Ta2WZrC4 (Cmmm) was studied in MACE-MPA-0 (machine-learned potential), where its lowest zone-center optical phonon frequency (negative if imaginary) equals 60.05 cm-1.
intermetallic Mg$_2$ScZn$_6$ (P6/mmm, No. 191) was studied in SevenNet-l3i5 (machine-learned potential), where its lowest zone-center optical phonon frequency (negative if imaginary) equals 60.04 cm-1.
Within GFN1-xTB (tight binding), GaAl$_3$P$_3$Sb (Cm, No. 8) (ε_[010] = -2%, uniaxial) is found to have a lowest zone-center optical phonon frequency (negative if imaginary) of 25.94 cm-1.
Within r²SCAN, intermetallic Ta$_3$Cr (P4/mmm, No. 123) (-1% equibiaxial strain in (100)) is found to have a lowest zone-center optical phonon frequency (negative if imaginary) of 92.20 cm-1.
Within GGA-PBEsol, hcp ruthenium (P6$_3$/mmc, No. 194) (ε_[11-20] = -3%, uniaxial) is found to have a lowest zone-center optical phonon frequency (negative if imaginary) of 196.8 cm-1.
silver calcium antimonide (Ag$_4$CaSb$_2$) (R-3m, No. 166) was studied in GGA-PBEsol, where its lowest zone-center optical phonon frequency (negative if imaginary) equals 48.98 cm-1.
Within GGA-PBEsol, calcium cobalt ruthenium germanide (CaCoRuGe$_2$) (I-4m2, No. 119) is found to have a lowest zone-center optical phonon frequency (negative if imaginary) of 133.6 cm-1, a basal-plane ρ$_e$-ph at 300 K of 32.51 μΩ-cm, a c-axis resistivity due to electron-phonon scattering at 300 K of 18.87 μΩ-cm, a λ$_{ep}$ of 0.318 and an electronic MFP λ$_e$ (T = 300 K) of 6.066 nm.
wurtzite MgTe (P63mc) (-3% uniaxial strain along [11-20]) was studied in BLYP, where its lowest zone-center optical phonon frequency (negative if imaginary) equals 42.65 cm-1.
Within r²SCAN+D3(BJ), ZrTe$_2$S$_6$ (C2/m, No. 12) (ε$_{biax}$ = -3% in the (001) plane, all other strains zero) is found to have a lowest zone-center optical phonon frequency (negative if imaginary) of 15.11 cm-1.
AgSnF6 (P-1) was studied in MACE-MPA-0 (machine-learned potential), where its lowest zone-center optical phonon frequency (negative if imaginary) equals 72.09 cm-1.
Tl$_3$IBr$_2$ (Immm, No. 71) was studied in GGA-PBEsol, where its lowest zone-center optical phonon frequency (negative if imaginary) equals 22.19 cm-1, its relative permittivity ε$_r$ (electronic contribution, averaged over directions) equals 5.792 and its n$_{avg}$ (long-wavelength limit, mean over directions) equals 2.407.
Zr$_2$InN MAX phase (ε_[0001] = -0.75%, uniaxial) was studied in PET-OMat-S (machine-learned potential), where its lowest zone-center optical phonon frequency (negative if imaginary) equals 60.39 cm-1.
indium aluminum nitride (In$_4$AlN$_5$) (Imm2, No. 44) (+2.4% strain along the [010] axis, no transverse cell relaxation) was studied in SevenNet-l3i5 (machine-learned potential), where its lowest zone-center optical phonon frequency (negative if imaginary) equals 79.52 cm-1.
SnGeO$_2$ (P4mm, No. 99) was studied in rVV10 (remark: doubtful), where its lowest zone-center optical phonon frequency (negative if imaginary) equals 62.02 cm-1.
Within MACE-MPA-0 (machine-learned potential), hafnium manganese phosphide (HfMn$_3$P$_2$) (I4mm, No. 107) is found to have a lowest zone-center optical phonon frequency (negative if imaginary) of 98.73 cm-1.
Within r²SCAN, CaTiN2 (P4/nmm) is found to have a lowest zone-center optical phonon frequency (negative if imaginary) of 129.1 cm-1.
Within GGA-PBEsol, SrCaMg$_4$Si$_2$Sn$_2$ (Amm2, No. 38) (at the lattice parameters of SrCaMg$_4$Ga$_2$Sn$_2$) is found to have a lowest zone-center optical phonon frequency (negative if imaginary) of 63.62 cm-1.
Ba$_2$SH$_2$ (P-3m1, No. 164) (at 8 GPa) was studied in BLYP, where its lowest zone-center optical phonon frequency (negative if imaginary) equals 80.94 cm-1, its relative permittivity ε$_r$ (electronic contribution, averaged over directions) equals 4.333, its n$_{avg}$ (long-wavelength limit, mean over directions) equals 2.082 and its n$_e$ − n$_o$ equals 0.008.
HfSn2 (Cmcm) was studied in r²SCAN, where its lowest zone-center optical phonon frequency (negative if imaginary) equals 57.68 cm-1.
Within MACE-MPA-0 (machine-learned potential), WPtCu (P4/nmm) (+1% biaxial strain in the (110) plane) is found to have a lowest zone-center optical phonon frequency (negative if imaginary) of 40.10 cm-1.
K$_2$NaLiSSe (Pmm2, No. 25) (+1% equibiaxial strain in (100)) was studied in r²SCAN, where its lowest zone-center optical phonon frequency (negative if imaginary) equals 70.66 cm-1, its relative permittivity ε$_r$ (electronic contribution, averaged over directions) equals 3.453 and its n$_{avg}$ (long-wavelength limit, mean over directions) equals 1.858.
Within GGA-PBEsol, rubidium hexabromotellurate (Rb$_2$TeBr$_6$) (I4/m, No. 87) is found to have a lowest zone-center optical phonon frequency (negative if imaginary) of 19.22 cm-1.
Within GGA-PBEsol, intermetallic ZrOsIrAl (F-43m, No. 216) is found to have a lowest zone-center optical phonon frequency (negative if imaginary) of 172.0 cm-1, a lattice thermal conductivity (κ$_{xx}$ + κ$_{yy}$ + κ$_{zz}$)/3 at 300 K of 16.82 W m-1 K-1 and a Tr(κ$_L$)/3 at 300 K with zero isotopic mass variance of 17.37 W m-1 K-1.
Within r²SCAN, pyrite-type silica (Pa-3, No. 205) (at 1.5 GPa) is found to have a lowest zone-center optical phonon frequency (negative if imaginary) of 346.1 cm-1, a relative permittivity ε$_r$ (electronic contribution, averaged over directions) of 3.727, a n$_{avg}$ (long-wavelength limit, mean over directions) of 1.931 and a n$_e$ − n$_o$ of 0.000. Experiment gives SiO2 (quartz, P3121) at ambient pressure a refractive index of 1.553 (at 589.3 nm, 293 K) and a size of the birefringence of 0.009 (approximate value). Experiment gives SiO2 (α-quartz, P3121) at ambient pressure an electronic permittivity of 2.4.
Within r²SCAN, mercury cadmium sulfide (Hg$_4$CdS$_5$) (I-4m2, No. 119) is found to have a lowest zone-center optical phonon frequency (negative if imaginary) of 19.37 cm-1.
Be4Te3O (P-43m) was studied in GGA-PBEsol, where its lowest zone-center optical phonon frequency (negative if imaginary) equals 98.31 cm-1.
Within GGA-PBEsol, BaSrS₂O₈ (R3̄, no. 148) (keeping the BaSrSe₂O₈ lattice) is found to have a lowest zone-center optical phonon frequency (negative if imaginary) of 37.25 cm-1, a relative permittivity ε$_r$ (electronic contribution, averaged over directions) of 2.651, a n$_{avg}$ (long-wavelength limit, mean over directions) of 1.628 and a n$_e$ − n$_o$ of -0.030.
Within GGA-PBEsol, barium copper phosphide (BaCu$_2$P$_2$) (I4/mmm, No. 139) is found to have a lowest zone-center optical phonon frequency (negative if imaginary) of 78.25 cm-1.
intermetallic TaW$_5$ (Cmmm, No. 65) was studied in r²SCAN, where its lowest zone-center optical phonon frequency (negative if imaginary) equals 149.7 cm-1.
In$_2$Al$_5$P$_3$Bi$_4$ (R3m, No. 160) (at the lattice parameters of In$_2$Al$_5$P$_3$Sb$_4$) was studied in SevenNet-0 (machine-learned potential), where its lowest zone-center optical phonon frequency (negative if imaginary) equals 14.24 cm-1.
Within PET-OMat-S (machine-learned potential), delafossite PdCoO$_2$ is found to have a lowest zone-center optical phonon frequency (negative if imaginary) of 156.6 cm-1.
lithium iodide (LiI) (P-3m1, No. 164) was studied in rVV10, where its lowest zone-center optical phonon frequency (negative if imaginary) equals 45.42 cm-1.